Simulation summary

## CSe$_{2}$ [Cmce], at 6 GPa
PET-OMAD-S+D3(BJ) (machine-learned potential) results
remark: doubtful: it relaxed to a cell whose proportions differ from the given one's by over 8%
volume: 18.8 Å³/atom

## SrAgF$_{4}$ [I4/mcm]
hybrid DFT (HSE06) results
volume: 15.7 Å³/atom

## NaLuO2 [P63/mmc]
DFT (r2SCAN) results
volume: 13.3 Å³/atom

## HfV$_{2}$O$_{4}$ [Imma]
DFT (r2SCAN) results
volume: 10.3 Å³/atom

## CdGaSbSe [R3m], -3% biaxial strain in the (0001) plane
hybrid DFT (HSE06) results
volume: 27.7 Å³/atom

## In$_{3}$AsSb$_{2}$ [Imm2]
DFT (LDA) results
volume: 31.6 Å³/atom

## HfZr$_{4}$TiSn$_{2}$ [C2/m]
GAM results
volume: 21.6 Å³/atom

## Ti3GaB4 [Pmmm]
DFT (r2SCAN) results
volume: 10.2 Å³/atom

## Li$_{2}$Ba$_{2}$SbBi [P$\bar{6}$m2]
DFT (r2SCAN) results
volume: 32.8 Å³/atom

## MgLaNiSi2 [I-4m2]
DFT-PBEsol results
volume: 17.9 Å³/atom

## CsK$_{4}$H$_{5}$ [C2/m]
DFT (r2SCAN) results
volume: 24.6 Å³/atom

## SiGe [Imm2]
DFT (LDA) results
volume: 22.1 Å³/atom